DFT results

Calculations on the band of the rock of CH3 bonded to Si (the 3rd highest in wavenumber of 3 such; one mode per cell) at the reacting site after the step Si-H* + SiMe3(NMe2) → Si-SiMe3* + HNMe2 on 2×1-reconstructed (100) face of silicon with one hydrogen atom chemisorbed on every dimer atom (cell area 1.2 nm²) with r²SCAN+rVV10 (remark: not checked against measurements; the product may have lower forms) yield an out-of-plane IR intensity per cell of 0.0 km/mol. With PBEsol, we obtain for the band of the Ge-S stretch of SH bonded to Ge (3 modes per cell) at the reacting site before the step S-H* + Hf(NMe2)4 → S-Hf(NMe2)3* + HNMe2 on Ge(100)-(2×1) with coadsorbed SH and H (one pair per dimer, all SH along one edge of the dimer row) (cell area 1.3 nm²) (remark: not checked against measurements) an out-of-plane IR intensity per cell of 15 km/mol.